compound & space group & case & theory & result \\
\hline
Rb2CoF6 & Fm-3m & -3.6% uniaxial strain along [001], other dimensions held & DFT (PBEsol) & total magnetic moment per atom 0.11 Bohr magnetons per atom \\
Cu2CoI4 & Fmm2 & +0.75% biaxial strain in the (001) plane & DFT (PBEsol) & V/N 29.1 Å^3/atom \\